Simulation summary

Q: What does GGA-PBEsol give for Ga7PBi6 (space group I-4m2)?
A: The volume is 29.8 Å³/atom.

Task: estimate the r²SCAN result for K2CaH3F (space group Immm) (-1% (001) biaxial strain).
Answer: calculated band gap 3.77 eV

Q: What does r²SCAN give for Mg2ScPd3 intermetallic (space group P4/mmm) (+3% uniaxial strain parallel to [110]) (remark: without LO-TO splitting)?
A: The highest zone-center phonon is 313 cm-1.

Q: What does HSE06+BSE give for CaSeO4 (space group Pmn21)?
A: The binding energy of the lowest direct exciton is 2.388 eV, the energy of the lowest bright exciton is 5.086 eV and the refractive index at 589 nm with excitons is 1.762.

Task: estimate the GGA-PBEsol result for Mg2In (space group P-62m).
Answer: bulk modulus 43 GPa

Task: estimate the HSE result for BaSrAsI (space group R3m) (+0.8% (11-20) biaxial strain).
Answer: lowest optical phonon at the zone centre (negative if imaginary) 47.47 cm⁻¹

Q: What does PET-OMAD-S (machine-learned potential) give for W2IrCuAl2 (space group F222)?
A: The volume is 14.8 Å³/atom.

Q: What does DFT-LDA give for Ca2AuMg (space group P4/mmm)?
A: The lowest optical phonon at the zone centre (negative if imaginary) is 32.65 cm⁻¹.